Au3Sr2BaO6 (C2/m) was studied in DFT (PBEsol), where its volume equals 20.4 Å³ per atom.

Within vdW-DF2, CuSr (R-3m) is found to have an energy of formation of -0.26 eV per atom.